DFT results

When an O atom (bonded to 2 In and 2 Zn; 3.47 Å from the defect) at an O vacancy (charge +2; the missing O was bonded to 1 In, 1 Ga and 1 Zn; nearest metals Ga at 2.1 Å, In at 2.5 Å, Zn at 2.5 Å, In at 3.3 Å and Ga at 3.4 Å) in low-density non-crystalline InGaZnO₄ (mass density 4.75 g/cm³) is calculated with HSE06 on r²SCAN geometries (remark: such values missed their lab check; a learned potential made the glass), the quadrupole coupling C_Q of ¹⁷O is 2.63 MHz.

When a C atom (bonded to 3 H and N; one of 2 alike) of intact adsorbed HNMe2 on a-Si₃N₄ with 4.3 NH₂/nm² and 4.3 NH/nm² (adsorbate coverage of 0.86 per nm²) is calculated with r²SCAN ΔSCF on r²SCAN+rVV10 geometries (remark: not checked against measurements; one small patch, and a learned potential made the glass; the surface is metastable, as it has a lower form), the core-level C 1s binding-energy shift (relative to C bonded to 3 H and N in gaseous HNMe2) is -1.34 eV, the initial-state part of the C 1s shift (relative to C bonded to 3 H and N in gaseous HNMe2) is 0.09 eV and the final-state (screening) part of the C 1s shift (relative to C bonded to 3 H and N in gaseous HNMe2) is -1.43 eV.

We ran r²SCAN (VASP) on one S atom replacing one Si atom at the (0001)-plane stacking fault SF(4,1) in SiC [P6₃mc] (4H polytype, Zhdanov symbol read towards the Si-terminated face, charge state q = 0) (remark: not checked against measurements; a lower structure may be missing) and found that its segregation energy (on the site nearest the fault plane, negative if bound, from the bulk's cubic site) is -0.130 eV.

We ran ωB97X-D3(BJ) on gaseous SiCl2(SMe2) (name: dichloro(dimethyl sulfide)silicon) and found that its Hirshfeld charge on the Si atom is 0.09 e, its Hirshfeld charge on each Cl atom is -0.20 e and its Hirshfeld charge on the dimethyl sulfide ligand is 0.30 e.

When the reaction SiHCl3 → SiHCl2* + Cl* on bare Si0.5Ge0.5(100), with buckled dimers (p(2×2)) (1.22 nm² cell) is calculated with rev-vdW-DF2//r²SCAN+rVV10 (remark: not checked against measurements; one random arrangement of the alloy), the reaction energy (from the separated reactants to the adsorbed products) is -1.82 eV.

We ran a collision-limit estimate on PBE0-D3(BJ) on the gas-phase reaction Mo(MeCp)(CO)2(NO) → Mo(CO)2(NO) + MeCp (remark: not checked against measurements) and found that its log10 of an upper bound on the high-pressure rate constant in s⁻¹ (200 °C) is -31.5, its log10 of an upper bound on the high-pressure rate constant in s⁻¹ (300 °C) is -22.3 and its log10 of an upper bound on the high-pressure rate constant in s⁻¹ (400 °C) is -15.9.

We ran ωB97M-V//ωB97X-D3(BJ) on the gas-phase dissociation HfF(NMe2)2⁻ → Hf(NMe2)2⁻ + F (remark: not checked against measurements) and found that its dissociation energy at 0 K is 7.11 eV.

We ran scalar-relativistic MP2 on an isolated pair of neutral N and Ta atoms (lowest electronic state found, head-on collision, by centre-of-mass energy) (remark: not checked against measurements) and found that its distance of closest approach (at 1000 eV) is 0.4567 Å and its distance of closest approach (at 3000 eV) is 0.3079 Å.

When a free-standing (001) film of 2 cation layers cut from tetragonal (P42/nmc) Hf0.5Zr0.5O2 (indexed on a 3.6 × 3.6 × 5.2 Å cell, Hf and Zr in alternate planes, with 2 × (O replaced by 2 F) on each face per 26 Å² cell) is calculated with r²SCAN+rVV10 (remark: not checked against measurements; the film left that phase as it relaxed, and what it became depends on the search), the change from the bulk in the spacing between cation layers 1 and 2 (counted from the surface, mean of both faces) is 4.3 %.

We ran ωB97X-D3(BJ) on the transition state of the gas-phase ligand exchange WCl6 + SiH2I2 → WCl5I + SiH2ClI (singlet path) and found that its magnitude of the imaginary frequency is 74 cm-1 and its total Hirshfeld charge on the first reactant's atoms is -0.04 e.

We ran HSE06 at r²SCAN's lattice on Cd on In's site next to O on P's site in zinc-blende InP [F-43m] (charge 0, C3v symmetry, local vibrational mode: the highest of 2, 2-fold degenerate) (remark: the structure may be metastable in r2SCAN) and found that its harmonic wavenumber (64-site cell, one k-point) is 400 cm-1.

We ran RPBE//r²SCAN+rVV10 on the etch step HCl(g) → Cl (on 3 Ti) + H (on 3 Ti) (HCl breaking its H-Cl bond) on Ti (0001) surface, no adsorbates (lateral cell area of 1.19 nm²) (remark: not checked against measurements; its electronic state is in doubt; r2SCAN+rVV10's magnetism here may be an artefact) and found that its reaction energy (from the separated reactants to the product) is -3.34 eV.

We ran HSE on interstitial Cu in alpha-Al2O3 [R-3c] (charge 0, spin 1/2, about C1 symmetry, nucleus: O with 3 Al at 1.80 to 1.89 Å and 1 Cu at 2.03 Å, 2.45 Å from the atom with the most spin) (remark: this charge is never the stable one) and found that its isotropic ¹⁷O hyperfine coupling a is -196 MHz, its axial ¹⁷O hyperfine coupling b (A∥ = a + 2b) is -18.6 MHz, its net spin on the atom (in its Voronoi cell) is 0.127 electrons, its net s spin on the atom (in its PAW sphere) is 0.021 electrons and its net p spin on the atom (in its PAW sphere) is 0.085 electrons.

When polar orthorhombic (Pca21) ZrO₂ with Bi on 12.5% of the cation sites and compensating vacancies on 3.12% of the O sites (stress-free, Zr₂₈Bi₄O₆₂ SQS supercell, one configuration) is calculated with r²SCAN (remark: not checked against measurements; uncertain, as one strain is very soft), the Hill bulk modulus is 161 GPa and the Hill shear modulus is 76 GPa.

We ran rev-vdW-DF2 on a single Cl dopant replacing a host atom 2.1 Å under the Ru(0001) surface and found that its height of Cl above the clean surface's top atoms is -1.39 Å, its displacement of Cl from the lattice site is 0.67 Å, its distance from Cl to the nearest Ru is 2.26 Å, its Bader charge of Cl is -0.39 e and its largest displacement of a host atom is 0.18 Å.

When the reaction CH₃C(N)NCHO* + O* → CH₃C(N)NCO* + OH* on the Cu(111) surface is calculated with rev-vdW-DF2, the C-H distance in the transition state (breaking bond) is 1.46 Å, the H-O distance in the transition state (forming bond) is 1.18 Å, the magnitude of the transition state's imaginary frequency (rigid slab) is 1434 cm-1, the net Bader charge on the adsorbate in the transition state is -1.88 e and the zero-point correction to the forward barrier is -0.18 eV.